gas-phase reaction Hf(CH3O)3Cp + SiF(OH)(OSiH3)2 → Hf(OSiF(OSiH3)2)(CH3O)3 + CpH, second reactant: a molecular model of a silanol beside a fluoride; surface modeled: silica / ωB97M-V//ωB97X-D3(BJ) (remark: not checked against measurements) / reaction free energy ΔG at 100 °C and 1 bar -6.9 kJ/mol / reaction free energy ΔG at 200 °C and 1 bar -3.1 kJ/mol / reaction free energy ΔG at 300 °C and 1 bar 0.7 kJ/mol / reaction free energy ΔG at 400 °C and 1 bar 4.4 kJ/mol